First-principles data

With r²SCAN, we obtain for CsVTeO6 (P41) (remark: without LO-TO splitting) a highest optical phonon frequency at Γ of 912 1/cm. With r²SCAN, we obtain for rhombohedral NaMgF₃ (R3c) (remark: without LO-TO splitting) a highest optical phonon frequency at Γ of 508 1/cm.